First-principles data

At the vdW-DF-cx level, a 2D form of WMoS4 [No. 8] (2 layers) (remark: doubtful) shows an EA of 4.16 eV. At the PBEsol level, Zr-site vanadium in ZrNbCN [No. 123] (25% V) shows an electronic DOS in a window of about ±0.4 eV centered on the Fermi energy of 0.422 states/eV per atom. At the PBE level, the (11-20) face of SrCeO3 [No. 156] (3.8 Å film) (remark: doubtful: it includes the strain energy of another functional's geometry) shows a surface formation energy of 0.68 J/m2. At the PBE level, the (11-20) face of Ni2AsI [No. 187] (5.6 Å film) shows an electronic DOS in a window of about ±0.2 eV centered on the Fermi energy of 0.689 states/eV per atom.